Computed values

According to r2SCAN on r2SCAN+rVV10 geometries, an Al atom (bonded to 2 C, and to F of the surface) of intact adsorbed AlMe3 on amorphous Al2O3 with 7.2 F per nm² (coverage 0.90 per nm²) (remark: one small patch, and a learned potential made the glass; the surface is metastable, as it has a lower form; partly dissociated, with a bond stretched by over 18%; at best metastable, as a reacted form is lower; a bond of the surface opens) has a Bader charge of Al (ground state) of 2.32 e, a Bader charge of Al (with the core hole, counting its charge) of 2.36 e and an adsorbate's gain of Bader electrons with the core hole (which overstates the charge transfer) of 0.13.